First-principles data

Within PBEsol, RbPF6 (R-3) (remark: doubtful: two programs disagree under PBEsol) is found to have a harmonic mean of the directional hole effective masses of 6.118 m_e.
Within PET-MAD-S 1.6 (machine-learned potential), rhombohedral Ca2Si3C (#155) (-2.4% strain applied along the [1-100] axis) is found to have a ΔE vs. the undeformed cell of 2.748 meV per atom and a uniaxial tensile stress (negative in compression) of -2.093 GPa.
Within PBE, monoclinic In2GaAlO6 (#8) is found to have an E_form of -1.8 eV/atom.
Within LDA, Cu2O (Pn-3m) is found to have a Poisson's ratio (Hill) of 0.485 and a polycrystalline longitudinal elastic wave velocity v_l of 4.845 km s⁻¹. Experimentally, Cu2O (Pn-3m) has a Poisson's ratio of 0.455 (Cu2O type, Hill average from single-crystal elastic constants, ultrasonic pulse) and a longitudinal speed of sound of 4.5 km/s (single crystal).